[DFT-PBEsol] W impurity at the bcc-Mo Σ13(510)[001] STGB, one solute atom per 0.76 nm² (remark: only its sign in r2SCAN was checked against measurements): Rice-Wang ΔW_sep per solute, most favorable free-surface site on either side of the fracture (< 0 embrittling) = -0.03 eV